Within r²SCAN+rVV10, the Ba-Zn compound Ba5Zn3 [P4/mmm, tetragonal] is found to have a bulk modulus K of 16 GPa. the bismuth palladium bromide Bi14PdBr16 [P-1, triclinic] was studied in r²SCAN+rVV10, where its bulk modulus K equals 19 GPa. Within DFT (r2SCAN), the Y-Hf-Cu-Ga compound YHfCu2Ga2 [P-6m2, hexagonal] is found to have a bulk modulus K of 107 GPa. the lanthanum iridium silicide La2IrSi3 [Fmmm, orthorhombic] was studied in DFT (r2SCAN), where its bulk modulus K equals 103 GPa. Within r²SCAN+rVV10, AsP [C2/m, monoclinic] is found to have a bulk modulus K of 47 GPa. the Nb-Ir-Pt compound NbIr2Pt [P4/mmm, tetragonal] was studied in DFT (r2SCAN), where its bulk modulus K equals 317 GPa. Within DFT (r2SCAN), scheelite calcium tungstate is found to have a bulk modulus K of 84 GPa. In the lab, it shows a bulk modulus of 80.54 GPa (tetragonal, 293 K, adiabatic, Hill average of single-crystal elastic constants). GdCoC [P42/mmc] was studied in DFT (r2SCAN), where its bulk modulus K equals 130 GPa. Within DFT (r2SCAN), the Fe-Co-Ni compound FeCo3Ni8 [P-31m, trigonal] is found to have a bulk modulus K of 218 GPa. Mg3Pd2In2 [R-3m] was studied in DFT (r2SCAN), where its bulk modulus K equals 76 GPa. Within r²SCAN+rVV10, Cs2Ba3Cu2Sb2S10 [C2/m, monoclinic] is found to have a bulk modulus K of 36 GPa. the lithium ytterbium aluminum fluoride LiYbAlF6 [P-31c, trigonal] was studied in DFT (r2SCAN), where its bulk modulus K equals 74 GPa. Within r²SCAN+rVV10, Sc2TeSe2 [Immm, orthorhombic] is found to have a bulk modulus K of 49 GPa. Within DFT (r2SCAN), the lanthanum cobalt nickel silicide LaCoNiSi2 [I-4m2, tetragonal] is found to have a bulk modulus K of 121 GPa. Nb5Pd4Au [P4/mmm] was studied in DFT (r2SCAN), where its bulk modulus K equals 202 GPa. Within r²SCAN+rVV10, TiSbS4 [C2/m] is found to have a bulk modulus K of 37 GPa.